Simulation summary

According to PBE, GeSiO₄ [Cmmm, orthorhombic] (under +2.25% shear between [001] and [100]) has a strain energy E_s of 2.900 meV/atom and a shearing stress of 4.622 GPa.

According to PBE, WGeSi [Cmcm] (+1% biaxial strain in the (010) plane) has a strain energy E_s of 3.509 meV/atom and a mean in-plane stress σ_∥ (positive = tensile) of 4.279 GPa.